Simulation summary

We ran HSE06 on the (001) surface of NiSb2 in Pa-3 (6.2 Å film) (remark: doubtful) and found that its work function is 4.6 eV.
We ran PBEsol on the (001) facet of CoHf$_{2}$N$_{2}$ in I4/mmm (5.8 Å thick layer) and found that its work function is 3.2 eV.
When the (001) facet of Cu$_{3}$NiLa$_{3}$ in C2/m (14.5 Å thick layer) is calculated with HSE06, the work function is 2.9 eV.
We ran HSE06 on the (001) facet of ZrB$_{12}$ in Fm-3m (7.4 Å thick layer) and found that its work function is 5.5 eV.
We ran HSE06 on the (010) facet of Mo$_{3}$Hf$_{2}$Si$_{4}$ in P2$_{1}$/c (10.0 Å thick layer) and found that its work function is 3.7 eV.
When the (100) surface of YNi4Sb2 in P42/mnm (11.1 Å film) is calculated with r2SCAN (remark: doubtful: the cells may differ in a second way, such as a distortion that only some of them made, so their differences needn't come from the stated change), the work function is 4.1 eV.
When the (010) facet of CoHfSi in Pnma (5.7 Å thick layer) is calculated with r2SCAN, the work function is 4.4 eV.
We ran r2SCAN+SOC on the (11-20) facet of Sn$_{3}$Au$_{3}$CuIn$_{2}$ in P3m1 (4.6 Å thick layer) and found that its work function is 4.4 eV.